DFT results

Crystal  System  Functional  Remark  Initial-state Ga 1s binding-energy shift (relative to its element's mean in the defect-free film) [eV]  Initial-state Ga 1s binding-energy shift (relative to the same atom without the defect) [eV]
InGaZnO4 in a low-density amorphous state at 5.53 g/cm³  Ga atom (bonded to 4 O; 3.27 Å from the defect) at interstitial H (charge +1; as a hydroxyl; nearest metals Ga at 2.4 Å, In at 2.7 Å, Ga at 2.8 Å, Zn at 2.9 Å and Ga at 2.9 Å)  r2SCAN  not checked against measurements; a learned potential made the glass; without the cell's charged background, about 0.2 eV higher per unit of positive charge; with the core hole its sign may differ  0.08  0.10